Calculated properties

Compound; System; Functional; Shortest nonbonded distance from adsorbate Ru to surface H [Å]; Largest change in Ru-C bond length on adsorption [Å]
RuCp2 adsorbed on GaAs(100)-(2×2), ending in As dimers with one H each; coverage 0.78 per nm², intact; r²SCAN+rVV10; 3.07; 0.011
Ru(EtCp)2 adsorbed on hydroxylated monoclinic HfO2(001), with 7.6 bridging OH per nm²; adsorbed as the whole molecule, 0.95 per square nanometre; r²SCAN+rVV10; 2.58; 0.026